[r2SCAN molecular dynamics] low-quartz SiO2(0001) with 5.6 HCl per nm² in addition to 9.7 geminal silanols per nm², one impact of a neutral 25 eV Ar atom, incidence normal to the surface, impact site 0.1 Å from the uppermost Si atom, passing 1.22 Å from Cl sitting 0.6 Å above the top and 0.10 Å from Si sitting 1.1 Å below the top, target at 0 K, depths relative to the host's topmost atom, positive down (remark: the total energy wasn't well conserved; one trajectory, not a mean): rise in potential energy 35.9 fs into the simulation = 5.30 eV, rise in potential energy 47.9 fs into the simulation = 7.51 eV, rise in potential energy 94.4 fs into the simulation = 15.15 eV, rise in potential energy 170.9 fs into the simulation = 11.50 eV, rise in potential energy 212 fs into the simulation = 10.96 eV, rise in potential energy 289.3 fs into the simulation = 8.77 eV
[r2SCAN with semicore states] amorphous Ga-Zn oxide (Ga:Zn = 1:1), O atom (bonded to 1 Ga and 2 Zn at 1.81 to 1.97 Å), defect-free, quenched sample 3 (remark: such values missed their lab check; a learned potential made the glass; the sign means little, as η is near 1): NQCC C_Q for ¹⁷O = 5.27 MHz
[DFT (r2SCAN)] InAl3As4 in P-43m, Au_Al, alloy with ordered site occupancies: Bader charge of the Au atom in charge state +1 = -0.19 e, Bader charge of the Au atom in charge state -1 = -0.23 e, Bader charge of the Au atom in charge state -2 = -0.29 e
[rev-vdW-DF2] pristine Ru(0001), ordered monolayer of the phosphonic acid C6H6F9O3P (R-PO(OH)2 → RPO3H* + ½ H2, R = 1H,1H,2H,2H-perfluorohexyl), packing density 2.65 molecules/nm², 1 per supercell: total number of gauche linkages in the tails = 0 per cell, ⟨N_bonds⟩ (molecule–surface) = 3 per molecule, average distance from the adsorbate's O to the surface Ru atoms it is bonded to = 2.23 angstrom
[r2SCAN+rVV10] beta-Ga2O3(010) bearing 5.8 terminal OH/nm² and 5.8 bridging OH/nm², etch step *Ga + *OH + HBr(g) → *Ga-Br + H2O(g) (HBr turning OH into H2O), cell area 1.37 nm²: ΔZPE_ads (before reaction) = 0.05 eV, ZPE(separated products) − ZPE(separated reactants) = 0.04 eV
[DFT-LDA] perovskite superlattice with BaTiO3 and BaSnO3 layered parallel to the (001) plane, 3 and 1 cation planes in turn, stress-free, space group Amm2, pseudocubic axes a ≤ b (remark: not checked against measurements; its symmetry isn't settled): a-axis length = 4.006 angstrom, b lattice parameter = 4.006 angstrom, c lattice parameter = 3.954 angstrom, V/f.u. = 63.47 Å³, ⟨B–X–B⟩ angle (B = octahedral cation, X = bridging anion) = 174.5 deg, maximum absolute deviation of the lattice angles α, β, γ from 90° = 0.2 deg
[r2SCAN+rVV10//rev-vdW-DF2] (CH3)3CNH2* on Cl-precovered Ir(111), 6.8 Cl nm⁻², supercell area of 1.03 nm² (remark: the same calculation in rev-vdW-DF2 missed its lab check on clean surfaces): adsorption energy (negative values indicate binding) = -1.61 eV, change in adsorbate binding energy from the clean surface (positive = weakened, negative = strengthened) = 0.22 eV
[HSE06 on r2SCAN+rVV10 geometries] scandium and vanadium co-doped ZrO2, antipolar orthorhombic phase (Pbca), at 9.38% and 9.38% of cation sites, respectively, unstressed, disorder represented by a single Zr26Sc3V3O64 quasirandom cell (remark: not checked against measurements): offset of the highest occupied level from that of the polar Pca2_1 phase, aligned at the anions = -0.04 eV, conduction-band offset relative to the polar Pca21 phase (anion-aligned) = -0.04 eV
[r2SCAN+rVV10] Bi3SbTe6 in R-3m, interstitial P, an ordered alloy: Bader charge of the P atom in charge state +3 = -0.04 e, Bader charge of the P atom in charge state +1 = -0.62 e, Bader charge of the P atom in charge state -1 = -0.52 e
[HISS] Si, Se_Si-Pt_Si pair, μ_tot(q = +1) = 1 μB, μ_tot(q = 0) = 2 μB (remark: the spin is unsure): ΔQ (+1/0) = 1.60 amu^½ Å, largest shift in atomic position between the relaxed +1 and 0 charge states = 0.10 angstrom
[HISS] missing O atom near the interface of noncrystalline SiO2 with the β-Ga2O3(010) surface, distance to interface 1 = 1.5 Å, in a-SiO2, Si coordination number 2 (remark: one site in one model; a metastable level in HSE06; includes a wider rearrangement of the stack; the same calculation in HSE06 missed its lab check): Fermi-level position of the +2/+1 charge-state crossover above the β-Ga2O3 VBM = 3.63 eV, Fermi-level position of the +1/0 charge-state crossover above the β-Ga2O3 VBM = 1.72 eV
[PBEsol on r2SCAN geometries] NbSi2 in P6_222, vacancy-assisted Co migration, substituting for Si, as a complex with a vacant Si site (remark: the same calculation in r2SCAN missed its lab check): activation energy for diffusion with a frozen-in vacancy concentration = 0.59 eV